Calculated properties

crystal	system	functional	remark	result
alpha-phase Al2O3 with a clean exposed (0001) plane	ordered monolayer of the phosphonic acid C12H27O3P (R-PO(OH)2 → RPO3H* + H*, R = dodecyl, H* on a surface anion)	r2SCAN+rVV10 on rev-vdW-DF2 geometries	not checked against measurements; a small difference, which magnifies errors; at one density or more, protons moved, so the layer isn't quite the equation's product; at one density or more, includes a rearrangement of the surface	ΔE_rxn per additional molecule for a coverage change from 2.56 to 3.41 nm⁻² (exothermic if negative) -2.7 eV; ΔE_rxn per additional molecule for a coverage change from 3.41 to 5.11 nm⁻² (exothermic if negative) -4.4 eV
bare monoclinic HfO2(001)	ordered monolayer of the thiol C12H10S (R-SH → RS* + H*, R = biphenyl-4-yl, H* on a surface anion)	BEEF-vdW on rev-vdW-DF2 geometries	not checked against measurements; a small difference, which magnifies errors; at one density or more, includes a rearrangement of the surface	ΔE_rxn per additional molecule for a coverage change from 2.53 to 3.79 nm⁻² (exothermic if negative) -0.4 eV
bare Cu(111)	inhibitor layer of (diethylamino)trimethylsilane (bound by SiMe3(NEt2) → SiC7H18N* + ½ H2), 1.48 nm² cell	optB88-vdW//r2SCAN+rVV10	r2SCAN+rVV10 missed its lab check on layers' densities and losses; the full layer is unfavourable at 200 °C and 100 Pa; this layer may not form	reaction energy per additional molecule on increasing the coverage from 0.7 to 1.3 nm⁻² -0.07 eV; reaction energy per additional molecule on increasing the coverage from 1.3 to 2 nm⁻² 0.20 eV
clean anatase TiO2(101) surface	ordered monolayer of the thiol C11H24S (R-SH → RS* + H*, R = undecyl, H* on a surface anion)	optB88-vdW on rev-vdW-DF2 geometries	not checked against measurements; a small difference, which magnifies errors; at one density or more, protons moved, so the layer isn't quite the equation's product	ΔE_rxn per additional molecule for a coverage change from 2.58 to 3.45 nm⁻² (exothermic if negative) -1.7 eV; ΔE_rxn per additional molecule for a coverage change from 3.45 to 5.17 nm⁻² (exothermic if negative) -2.1 eV